Computed values

Q: What does ωB97M-V/SMD//B3LYP-D4 give for reaction of aqueous HF2⁻ with the Si(OH)3–SbH2 cluster (Sb-doped Si model) breaking the Si–Sb bond (3 extra explicit H2O, [etchant] = 1 M, associative pathway) (remark: this method missed its lab check)?
A: The E_el(product complex) − E_el(separated reactants) is -143.4 kJ mol⁻¹.